{"formula": "α-cristobalite SiO2(101) with 4.9 single silanols per nm²", "case": "reaction O-Hf(NEtMe)3* + O3 → O-Hf(NEtMe)2(NMeCHMe-OOOH)* (oxidant's insertion; following O-H* + Hf(NEtMe)4 → O-Hf(NEtMe)3* + HNEtMe; the grafted Hf is bonded to one O and one OH of the surface), 1.63 nm² cell", "xc": "transition-state theory on r²SCAN+rVV10", "remark": "not checked against measurements; a higher saddle may lie on the way; a spin crossing wasn't calculated; an electron probably moves on adsorption; its electronic state is in doubt; one determinant describes ozone poorly; the surface has already gained unpaired spins", "log₁₀ of the first-order rate constant for reaction from the adsorbed state, in s⁻¹, at 100 °C": 5.9, "log₁₀ of the first-order rate constant for reaction from the adsorbed state, in s⁻¹, at 200 °C": 7.5, "log₁₀ of the first-order rate constant for reaction from the adsorbed state, in s⁻¹, at 300 °C": 8.5, "log₁₀ of the first-order rate constant for reaction from the adsorbed state, in s⁻¹, at 400 °C": 9.2}